DFT results

HSE06 ΔSCF on r2SCAN+rVV10 geometries gives an I atom (bonded to Hf, and to 2 Zr of the surface) of intact adsorbed HfI4 on clean m-ZrO2(-111) (at a coverage of 0.75/nm²) (remark: its lab check passed, but had no case like this) a binding energy Eb of the iodine 3d5/2 level with respect to the vacuum level of the surface without adsorbates (calibrated to one measured line) of 624.52 eV.